DFT results

Within r2SCAN, LaZn₃As₃ (Cm, #8) is found to have a magnetic moment of 0.00 μB per atom.

FeNi₂Si₃ (P3̄m1, #164) was studied in r2SCAN, where its magnetic moment equals 0.00 μB per atom.

Within r2SCAN, HgGa2S4 (I-42m) is found to have a magnetic moment of 0.00 μB per atom.

HgZnGa3As3Se2 (R3m) was studied in r2SCAN+rVV10, where its magnetic moment equals 0.00 μB per atom.

Within r2SCAN, TaAlB4 (Immm) is found to have a magnetic moment of 0.00 μB per atom.

Within r2SCAN, Sc₂Co₂Sn (P4/mbm, #127) (remark: the magnetic order is undecided) is found to have a magnetic moment of 0.00 μB per atom.

Within r2SCAN, LiInSe2 (Fd-3m) is found to have a magnetic moment of 0.00 μB per atom.

Within r2SCAN, TaBO4 (I41/amd) is found to have a magnetic moment of 0.00 μB per atom.